Computed values

Calculations on ZrTi5Sn3 (P6_3/mcm) with DFT (r2SCAN) yield a NN Ti–Sn separation of 2.72 Å, a NN Ti–Ti separation of 2.86 Å and a NN Zr–Zr separation of 2.86 Å.

Calculations on Ag6Zn4Al (Cmcm) with DFT (r2SCAN) yield a plasma frequency ωp of 7.38 eV, a root-mean-square Fermi velocity of 12.4 ×10⁵ m/s, a figure of merit ρ0λ of 11.5 ×10⁻¹⁶ Ω m², a min. plasma freq. of 6.16 eV, a ħω_p (max) of 8.24 eV and a product of bulk resistivity and mean free path (ρ0λ) along the optimal axis of 9.40 ×10⁻¹⁶ Ω m².

With r²SCAN+U, we obtain for K4Mn3F10 (I4/mmm) an electron effective mass m* of 0.55 mₑ.

Calculations on C14H24Br3CoN4 (P-1) with r²SCAN+rVV10 yield a me* at 7° from the (100) plane normal of 3.9 mₑ, a conduction-band effective mass at 14° from the c axis of 4.9 mₑ and an effective electron mass at 12° to the b* axis of 6.6 mₑ.

With DFT (r2SCAN), we obtain for CeAu4Si2 (Cmmm) a Si 3p electron count per atom (filled states) of 3.0 and an occupied Si 3p band centre relative to EF of -4.23 eV.

With DFT (r2SCAN), we obtain for Rb3CuF7 (P4/mbm) a Cu 3d partial density of states at the Fermi level per eV per Cu atom of 1.19 and a F 2p partial density of states at the Fermi level per eV per F atom of 0.73.

Calculations on C17H8F3N5 (P-1) with hybrid DFT (HSE06) yield a computed direct band gap of 1.53 eV and a bandgap calculated with spin–orbit coupling (SOC) of 1.53 eV.

With DFT (r2SCAN), we obtain for CaPd2Cu3 (P6/mmm) an average interband contribution to Im(ε) in the 800–2500 nm range of 31.